compound	space group	case	functional	remark	result
rutile tin dioxide	P4_2/mnm, no. 136	tantalum–gallium defect pair (Ta_Sn–Ga_Sn), charge +1, spin 1/2, about Cs symmetry, nucleus: O with 1 Ga at 2.16 Å and 2 Sn at 2.19 to 2.21 Å, with the most spin	HSE06	-	integrated p spin density inside the atomic PAW sphere 0.717 electrons
an extra C atom in amorphous Ru70Ta30	-	in one cell, at the most stable site, with nearby atoms Ru 1.98, Ru 2.01, Ru 2.12, Ru 2.14, Ta 2.15, Ta 2.31 Å away, without zero-point energy	RPBE on rescaled r2SCAN geometries	not checked against measurements; a learned potential made the glass	E_sol per atom at the most stable site, diamond reference -0.26 eV
bixbyite indium oxide	-	molybdenum–aluminum defect pair (Mo_In–Al_In), charge +3, C1 symmetry, local vibrational mode: the 2nd highest of 3 found about its light atoms, mostly of atoms other than the defect's Al, in a phonon gap	RPBE at r2SCAN's lattice	its lab check passed, but had no case like this; the structure may be metastable in r2SCAN; further local modes may be missing	vibrational frequency in the harmonic approximation 278 1/cm
defect complex of N_O and H near the interface of amorphous HfO2 on amorphous In2O3	-	d_int = 0.6 Å (in a-In2O3, from interface #1)	HISS	one site in one model; includes a wider rearrangement of the stack; the passivant doesn't stay bonded at the defect; an unsure charge correction; its depth differs with its charge; not checked against measurements	hydrogen binding energy (positive when bound, relative to the free atom) for a charge-conserving reaction at q = +4 3.21 eV
a shorted capacitor of monoclinic (P21/c) Hf0.5Zr0.5O2 (001) between Ni(001) electrodes	-	8 cation planes thick, ordered alloy, clamped to the polar phase's lattice, twofold axis a along the polar phase's long axis, fcc Ni strained to fit the film, abrupt single-domain model, at the wider of its two interfaces	r2SCAN+rVV10	not checked against measurements	surface density of contacts between the film's Zr and the electrode's Ni 13.3 per nm²; min. contact length (film Zr to electrode Ni) 2.81 Å; average contact length d_avg from zirconium in the film to nickel in the electrode 3.22 Å
fifth transition state in the aqueous cleavage of the Si-O bond of Si(NH2)2(OH)-OSiH3 (a cluster model of silicon oxynitride) by two HF	-	3 further explicit waters, etchant at 1 mol/L, its parts already together, associative path; at this point: Si-O breaks	ωB97M-V/SMD//B3LYP-D4	-	Wiberg bond order between the central Si and the leaving O 0.06; central Si atomic charge (IAO) 1.90 e; IAO charge on the leaving O -0.92 e
a shorted capacitor of tetragonal (P4mm) PbZr0.5Ti0.5O3 (001) between TiC(001) electrodes	-	16 cation planes thick, ending in (Zr,Ti)O2 below and PbO above, ordered alloy, rock-salt TiC strained to fit the film, abrupt single-domain model, polarized toward the top interface	r2SCAN+rVV10	not checked against measurements; the electrode is strained by up to 7.7%	out-of-plane strain at the film center relative to bulk with the same in-plane lattice parameters -0.8 %
substitutional Nb on the W site in amorphous W2C	-	averaged over the different sites	r2SCAN	not checked against measurements; a learned potential made the glass; sites were chosen for an easy hop of the host's atom	impurity–vacancy binding energy with a neighboring V_W (positive values mean attraction) 0.03 eV; vacancy-mediated migration barrier into an adjacent W vacancy 0.61 eV; ΔEa vs W self-diffusion, vacancy hop (barrier difference − binding) -0.42 eV
reaction Ni(CH2CHCH2)(Cp)* → Ni(CH2CHCH2)* + (Cp)* on Ni/Si-terminated NiSi(111) precovered with 2.6 Si per nm²	-	in-plane cell area 1.16 nm²	rev-vdW-DF2	DFT didn't follow the whole path	ZPE(TS) − ZPE(reactant state) -0.02 eV
Ge(110), with one H on each top Ge atom	-	etch step Br2(g) → Br (held as an anion, near the surface but with no covalent bond to it) + Br (on the site's own Ge and its neighbour Ge), with the surface's Ge-Ge parted (the first reaction of Br2 near the Ge-Ge back bond of (*Ge)(*GeH)2GeBr), 1.36 nm² cell	transition-state theory on HSE06-D3(BJ)//r2SCAN+rVV10 with a ωB97M-V cluster correction	r2SCAN+rVV10 missed its lab check on barriers; a lower path may exist; another bond may react more easily	log10(rate/s⁻¹) per free site, from the gas at 1 Torr and 25 °C -16.5; log10(rate/s⁻¹) per free site, from the gas at 1 Torr and 250 °C -8.6; log10(rate/s⁻¹) per free site, from the gas at 1 Torr and 600 °C -4.2; log10 of the kinetic constant in s⁻¹ for the adsorbed molecule passing over the barrier at 25 °C -10.2; log10 of the kinetic constant in s⁻¹ for the adsorbed molecule passing over the barrier at 250 °C -0.5; log10 of the kinetic constant in s⁻¹ for the adsorbed molecule passing over the barrier at 600 °C 4.7
amorphous GaZnO_x (Ga/Zn = 1/2)	-	Ga atom (bonded to 4 O; 2.45 Å from the defect) at an O vacancy holding two H (charge +2; as one H on metal and a hydroxyl; the missing O was bonded to 4 Zn; nearest metals Zn at 1.8 Å, Zn at 1.9 Å, Zn at 2.1 Å, Zn at 2.4 Å and Zn at 3.4 Å)	HSE06 on r2SCAN geometries	such values missed their lab check; a learned potential made the glass	C_Q (e²qQ/h) of ⁷¹Ga 24.5 MHz
atomically adsorbed bromine on Cl-covered TaSi2(10-12) (Si-terminated, initial Cl coverage 3.9 per nm²)	-	in-plane cell area 1.53 nm²	RPBE//rev-vdW-DF2	the same calculation in rev-vdW-DF2 missed its lab check on clean surfaces	E_ads (negative if bound) -2.49 eV; weakening of adsorption relative to the clean surface (positive if weaker) 0.14 eV
Pd in place of one Al atom 4.7 Å below the Al(111) surface	-	-	rev-vdW-DF2	this method missed its lab check on pure metals	substitution energy of Pd for Al relative to bulk Pd and bulk Al -1.45 eV
gallium nitride	-	beryllium–arsenic defect pair (Be_i–As_N), charge +2, Cs symmetry, local vibrational mode: the highest of 7	HSE06 at r2SCAN's lattice	may lie within the host's longitudinal optical band	vibrational frequency in the harmonic approximation 792 1/cm
aqueous-phase scission of the cadmium–selenium bond in Cd(OH)(H2O)2-SeH (a molecular model for CdSe) by HF	-	1 M etchant, 3 more waters treated explicitly, bond from the metal to the incoming group forms first	PBE0-D3(BJ)/SMD//B3LYP-D4	this method missed its lab check; the change with temperature is unreliable; the metal has fewer neighbors than in many solids, so may react far more easily than its film; the metal may hold too few waters; ωB97M-V's barriers on metals are below measured ones	log₁₀(k_TST/s⁻¹) per bond (80 °C, [etchant] = 1 M) 1.7
one additional Br atom incorporated in an amorphous TiSi matrix	-	one cell, deepest site, nearby atoms: Ti (2.49, 2.51, 2.55, 2.60, 2.68 Å)	r2SCAN	a most stable site has a host atom moved to another place, and a lower one may have been missed; a learned potential made the glass	Br vibrational frequency (frozen host, lowest of three modes) 169 1/cm; Br local vibrational mode (LVM) frequency (middle of three, fixed host) 191 1/cm; vibrational frequency ν_max of Br (highest of 3 modes, fixed host) 225 1/cm
gaseous chlorodimethylindium (InMe2Cl)	-	In atom (bonded to 2 C and Cl), molecule in isolation	all-electron r2SCAN ΔSCF on r2SCAN+rVV10 geometries	its lab check passed, but lacked some of these elements	In 3d5/2 chemical shift with respect to In bonded to 3 C in trimethylindium (TMI) vapor 0.98 eV
clean m-ZrO2(-111)	-	recoil ejection of Zr from the surface, kick along the outward normal to the Zr atom, which has 6 Zr-O bonds to the surface and lies 0.90 Å below the highest atom, 1.33 nm² cell at 0 K, one trajectory after a recoil of 18.23 eV, the departing fragment being the kicked atoms with any ligands that hung on them, less any that have broken away	r2SCAN molecular dynamics	-	kinetic energy associated with the fragment's normal velocity at 104.51 fs 1.08 eV; kinetic energy associated with the fragment's normal velocity at 140.74 fs 0.92 eV; kinetic energy associated with the fragment's normal velocity at 179.33 fs 1.14 eV; kinetic energy associated with the fragment's normal velocity at 222.34 fs 1.06 eV
4-atom Cu cluster on the clean buckled-dimer Si(100)-p(2×2) surface	-	lowest-energy structure found, unreacted with the surface	PBEsol	the same calculation in r2SCAN+rVV10 missed its lab check; may include a change of the surface itself; an atom lies within the surface; includes the cost of raising sunken adatoms to the surface; the intact adatom is only metastable	energy gain per atom on clustering of isolated adatoms (positive if clustering is favourable) -0.23 eV; energy cost of splitting off one atom as an isolated adatom -0.17 eV
bixbyite yttrium oxide	-	nickel substitutional on yttrium, charge -2, spin 1/2, on the Y site with 6 O at a mean 2.28 Å, about C1 symmetry, nucleus: Ni with 3 O at 2.01 to 2.06 Å, part of the defect and with the most spin	r2SCAN on HSE06 geometries	not checked against measurements	NQCC of ⁶¹Ni 32.5 MHz
molecular O2 at an interstitial site in a-In-Zn-O (In:Zn atomic ratio 1:1)	-	-	HISS	a learned potential made the glass; not checked against measurements, and a related check on crystals missed	standard deviation over sites beside voids of the effective correlation energy U 0.61 eV
vapor-phase protonolysis MeCpRh(chd) + CH3OH → Rh(CH3O)(chd) + MeCpH	-	MeCpH: 1-methylcyclopentadiene, chd: 1,3-cyclohexadiene	PBE0-D3(BJ)//ωB97X-D3(BJ)	the same calculation in ωB97M-V missed its lab check on activation energies; the saddle lies below the separated products	ΔH‡ (298 K, singlet path, vs. separated reactants) 122.8 kJ/mol
HCO adsorbed on Ru(0001) precovered with 9.8 O per nm²	-	1.02 nm² cell	rev-vdW-DF2	-	d(C_ads–Ru_surf), shortest 2.16 Å; d(O_ads–Ru_surf), shortest 2.08 Å; d(C–H) in the adsorbate 1.11 Å; d(C–O) in the adsorbate 1.28 Å
amorphous InZnO_x (In/Zn = 1/3)	-	O atom (bonded to 4 Zn; 3.44 Å from the defect) at an O vacancy (charge +2; the missing O was bonded to 4 Zn; nearest metals Zn at 2.2 Å, Zn at 2.4 Å, Zn at 2.5 Å, Zn at 2.8 Å and Zn at 3.5 Å)	LAK on r2SCAN geometries	such values missed their lab check; a learned potential made the glass	¹⁷O quadrupole coupling constant (C_Q) -1.25 MHz
AlH3(N(CH3)3) adsorbed on Al-terminated γ-TiAl(110) precovered with 7.3 Br per nm²	-	1.37 nm² cell	rev-vdW-DF2	the surface itself rearranges; the layer rearranges into a lower form than its reference; an adsorbed state may be short-lived; it may split as it lands; the layer has a lower arrangement that the search missed; may include a further rebuilding of the surface	shortest Al-Al bond length at the adsorbate/surface interface 2.88 Å; d(H_ads–Al_surf), shortest 1.74 Å; d(Al–N) in the adsorbate 2.07 Å; d(C–N) in the adsorbate 1.49 Å; longest Al-H bond length in the adsorbate 1.74 Å
hydroxylated m-HfO2(001) slab with 7.6 bridge-bonded OH per nm² of surface	-	Mo atom (bonded to 2 O and 2 Cl, and to O of the surface) of intact adsorbed MoO2Cl2, surface coverage 0.95 nm⁻²	r2SCAN ΔSCF on r2SCAN+rVV10 geometries	not checked against measurements; less sure, as electrons probably drifted into a level that the hole pulls down; less sure for a transition metal in a compound	ΔBE(Mo 3d5/2) vs. Mo bonded to 2 O and 2 Cl in MoO2Cl2(g) -1.70 eV; final-state term of ΔEB(Mo 3d5/2) relative to Mo coordinated to 2 O and 2 Cl in gaseous MoO2Cl2 -1.74 eV
short-circuited metal-insulator-metal stack (metal: Pt(111), insulator: wurtzite AlN(0001))	-	8 cation planes thick, fcc Pt strained to fit the film, abrupt single-domain model, with 2/3 N added for each outermost cation at its top interface, polarized away from the top interface	RPBE on r2SCAN+rVV10 geometries	not checked against measurements; an electrode reconstructed; an electrode reconstructed in the reference capacitor; includes any change in the interface's reconstruction	energy relative to the stoichiometric interface (N2 reference at 0 K, uncorrected) 1.57 eV per N added
breaking of the Mo-O bond in a cluster model of MoO3, MoO2(OH)-OMoO2OH, on reaction with HF2⁻ in the aqueous phase	-	1 M etchant, 3 more waters treated explicitly, bond from the metal to the incoming group forms first	ωB97M-V/SMD//B3LYP-D4	this method missed its lab check; a lower path may exist; the metal has fewer neighbors than in many solids, so may react far more easily than its film; the metal may hold too few waters; ωB97M-V's barriers on metals are below measured ones; forms with a further bridge, which can be much lower, were left out	ΔE‡_elec(gas) contribution to ΔG‡ (25 °C) 29.6 kJ/mol; contribution of implicit solvation to the free energy of activation at 25 °C -6.9 kJ/mol; zero-point energy contribution to the Gibbs free energy of activation at 25 °C -1.8 kJ/mol; ΔH‡_thermal (25 °C, excl. ZPE) -5.7 kJ/mol; entropic contribution (−TΔS‡) to the Gibbs free energy of activation at 25 °C 10.7 kJ/mol
transfer of one hydrogen atom from SiH3Cl* to the surface, leaving SiH2Cl*, on Co/Si-terminated CoSi(100) with Si preadsorbed at an areal density of 13.7 nm⁻²	-	in-plane cell area 1.17 nm²	rev-vdW-DF2	this method missed its lab check on clean surfaces' barriers; it binds differently on the clean surface	difference in gas-referenced transition-state energy between the covered and clean surfaces (covered − clean) 1.40 eV
aluminum nitride	-	titanium substitutional on aluminum, zero charge, 1 unpaired e⁻, directional avg.	HSE06 (partly with r2SCAN force constants) + T-matrix and Boltzmann transport	the same calculation in r2SCAN missed its lab check; leaves out scattering by the defect's spin or reorientation	number density of defects degrading the 300 K lattice thermal conductivity by 10% 4.6e+18 per cm³; number density of defects degrading the 300 K lattice thermal conductivity by 50% 8.7e+19 per cm³
HF2⁻/NH4⁺ etching of the Si-H bond of the Si(GeH3)3-H cluster (model for SiGe) in water	-	reactants plus 3 explicit H2O, preformed etchant complex conc. 1 M, associative mechanism	PBE0-D3(BJ)/SMD//B3LYP-D4	this method missed its lab check; the change with temperature is unreliable	base-10 logarithm of the per-bond Eyring rate in s⁻¹ at 80 °C and a pre-associated etchant concentration of 1 mol L⁻¹ -1.4
amorphous Al2SiO5	-	reaction Si-O + H2 → Si-H + H-O of one molecule with one Si-O bond, at one 1.61 Å bond picked for a low product, with the attacked Si bonded to 4 O, and the leaving O to 1 Si and 1 Al at an angle of 113° to the bond	transition-state theory on r2SCAN+rVV10	not checked against measurements; a learned potential made the glass; other bonds change too; the highest of 2 saddles; no tunnelling or back reaction	log10 of the attempt frequency in s⁻¹ at 25 °C, including the zero-point energy factor 12.5; log10 of the attempt frequency in s⁻¹ at 400 °C, including the zero-point energy factor 12.1; log10 of the attempt frequency in s⁻¹ at 900 °C, including the zero-point energy factor 11.9